Calculated properties

With r²SCAN+D3(BJ), we obtain for HfS2Se4TiZr (P-1) an E$_{mix}$ (ref. Hf$_2$TiS$_2$Se$_4$ and Zr$_2$TiS$_2$Se$_4$, both C2/m) of 0.117 meV per atom.